When hexagonal Nb-Mo-Co compound NbMoCo6 in P-6m2 is calculated with MACE-MPA-0 (machine-learned potential), the formation energy is -0.09 eV per atom.